Computed values

Calculations on K2NdPmTe4 (space group P2/m, no. 10) with r2SCAN+rVV10 yield a K 3p electron count per atom (filled states) of 6.0, an occupied K 3p band center relative to the valence band maximum of -13.64 eV, a Nd 5d electron count per atom (filled states) of 1.9, a Pm 5d electron count per atom (filled states) of 1.9, a Te 5s electron count per atom (filled states) of 1.7 and an occupied Te 5s band center relative to the valence band maximum of -9.98 eV.
Calculations on CaRhGe2 (space group Cmcm, no. 63) with r²SCAN yield a mean atoms-in-molecules (AIM) charge on Ca of 1.38 e, a mean atoms-in-molecules (AIM) charge on Rh of -0.94 e and a mean atoms-in-molecules (AIM) charge on Ge of -0.22 e.
Calculations on Sr2YBiO6 (space group R-3, no. 148) with r²SCAN yield an E_f of -2.65 eV atom⁻¹.
Calculations on ScZrSb2 (space group R-3m, no. 166) with r2SCAN+rVV10 yield a rigidity modulus of 44.7 GPa, an E of 114 GPa, a ν of 0.28, a ρ of 6.35 g/cc, a bulk modulus B of 85.4 GPa and a universal anisotropy of 2.1.
With r2SCAN+rVV10, we obtain for C14H15IO4S (space group P-1) a mean atoms-in-molecules (AIM) charge on C of 0.17 e, a mean atoms-in-molecules (AIM) charge on H of 0.07 e, a mean atoms-in-molecules (AIM) charge on O of -1.22 e, a mean atoms-in-molecules (AIM) charge on S of 1.38 e and a mean atoms-in-molecules (AIM) charge on I of 0.10 e.
Calculations on LaNi3Cu2 (space group P6/mmm, no. 191) with r²SCAN yield a worst-axis ρ0λ of 17.0 ×10⁻¹⁶ Ω m².
With HSE, we obtain for Ca3V2Si3O12 (space group P-1) a maximum absolute site-projected moment within V spheres of 1.56 μB.
Calculations on Ag7Hf6F31 (space group R-3, no. 148) with r²SCAN yield a me* in the ab plane of 0.64 m0 and an electron effective mass along the c axis of 0.68 m0.